Computed values

Crystal & Space group & System & Method & Result \\
\hline
zinc-blende CdS & - & XPS Cd 3d5/2 signal & HSE06 & core-level binding energy referenced to the VBM 401.42 eV \\
orthorhombic perovskite LaGaO3 & - & XPS O 1s signal & HSE06 & core-level binding energy referenced to the VBM 526.36 eV \\
Ga7BN8 & Cm & XPS B 1s signal, reference: ZrB2, in space group 191 & r²SCAN & core-level binding energy referenced to the VBM 189.68 eV; BE shift 1.78 eV; ΔBE (initial-state contribution) 0.45 eV; screening correction to the initial-state core-level shift 1.33 eV \\
PbZrO3 & Amm2 & XPS Zr 3d signal, reference: zirconium, in space group 194 & r²SCAN & core-level binding energy referenced to the VBM 179.47 eV; BE shift 0.67 eV; ΔBE (initial-state contribution) -1.41 eV; screening correction to the initial-state core-level shift 2.07 eV \\
MnPS3 & C2/m & S 2p3/2 core level & HSE06 & core-level binding energy referenced to the VBM 160.84 eV \\
pseudowollastonite-type SrGeO3 & - & XPS O 1s signal, reference: IrO2, in space group 136 & r²SCAN & core-level binding energy referenced to the VBM 528.42 eV; BE shift -1.58 eV; ΔBE (initial-state contribution) -3.76 eV; screening correction to the initial-state core-level shift 2.18 eV \\
thoreaulite (SnTa2O6) & - & XPS Sn 3d signal, reference: white tin, in space group 141 & r²SCAN & core-level binding energy referenced to the VBM 485.19 eV; BE shift 0.29 eV; ΔBE (initial-state contribution) -1.42 eV; screening correction to the initial-state core-level shift 1.70 eV \\
beta-CrAsO4 & - & XPS As 3d5/2 signal & HSE06 & core-level binding energy referenced to the VBM 42.15 eV \\